First-principles data

[HSE06] interstitial O near the interface of SiO2 on Si(110), 0.3 Å into the Si from interface 1, bonded to 3 Si at charge +2, bonded to 2 Si at charge 0 (remark: one site in one model; its depth differs with its charge; this method missed its lab check): 29Si isotropic hyperfine interaction at the main spin-bearing atom, charge state +1 = -402.1 MHz
[HSE06] Si vacancy defect near the (001) Si/Si4O5N2 interface, depth 5.0 Å in Si (interface 2), site coordinated by 4 Si (remark: one site in one model; the defect moves or rebonds away from this site; this method missed its lab check): 29Si isotropic hyperfine interaction at the main spin-bearing atom, charge state -1 = -499.6 MHz